Computed values

α-AlF3(01-12) carrying one AlF3 adspecies, reaction Al(NMe2)* + 2 F* → AlF2(NMe2)(g) at the added Al atom (originally bonded to 5 F), 1.92 nm^2 surface supercell by RPBE//r2SCAN+rVV10 (remark: not checked against measurements) → desorption energy of the etch product 1.80 eV
Co(0001) with an adatom, reaction Co(CO)* → Co(CO)(g) at the added Co atom (originally bonded to 3 Co), 1.31 nm² cell by rev-vdW-DF2//r2SCAN+rVV10 (remark: not checked against measurements; a state may be metastable) → desorption energy of the etch product 3.34 eV
fluorinated α-Al2O3(0001), with 10.2 F per nm², reaction Al(C2H5)3* → Al vacancy + Al(C2H5)3(g) at a top Al atom (originally bonded to 3 F and 3 O), in a rebuilt form of the surface, 1.37 nm² cell by r2SCAN+rVV10 (remark: not checked against measurements; a state may be metastable; the starting site has a lower form; the surface has many rebuilt forms, and lower ones may exist) → desorption energy of the etch product 3.50 eV
fluorinated w-ZnO(10-10) (11.9 F/nm²), reaction ZnH* + F* → Zn vacancy + ZnHF(g) at a top Zn atom (originally bonded to 4 F and 1 O), 1.34 nm^2 surface supercell by rev-vdW-DF2//r2SCAN+rVV10 (remark: not checked against measurements; a state may be metastable; the surface is metastable, as it has a lower form) → desorption energy of the etch product 1.52 eV
F-covered monoclinic ZrO2(-111), 18.0 F atoms/nm², reaction Zr(py)2* + 4 F* → Zr vacancy + ZrF4(py)2(g) (py = pyridine) at a top Zr atom (originally bonded to already come out onto the surface, 6.4 Å from its site, and has 6 F), rebuilt surface, 1.33 nm² simulation cell by rev-vdW-DF2//r2SCAN+rVV10 (remark: not checked against measurements; crowded by its periodic images; includes a rearrangement of the surface; the surface has many rebuilt forms, and lower ones may exist; the surface is metastable, as it has a lower form) → desorption energy of the etch product 3.20 eV
(100) LiF, reaction Li(HCOO)* → Li vacancy + Li(HCOO)(g) at a top Li atom (originally bonded to 5 F), 1.18 nm^2 surface supercell by ωB97M-V//r2SCAN+rVV10 (remark: not checked against measurements) → desorption energy of the etch product 3.07 eV
BaF2(111), reaction BaI* + F* → Ba vacancy + BaFI(g) at a top Ba atom (originally bonded to 7 F), 1.48 nm² cell by HSE06-D3(BJ)//r2SCAN+rVV10 (remark: not checked against measurements) → desorption energy of the etch product 5.97 eV
F-covered monoclinic HfO2(-111), 18.3 F atoms/nm², reaction Hf(NH2)3* + F* → Hf vacancy + HfF(NH2)3(g) at a top Hf atom (originally bonded to already come out onto the surface, 6.3 Å from its site, and has 6 F), rebuilt surface, 1.31 nm² simulation cell by ωB97M-V//r2SCAN+rVV10 (remark: not checked against measurements; the surface has many rebuilt forms, and lower ones may exist; the surface is metastable, as it has a lower form) → desorption energy of the etch product 4.27 eV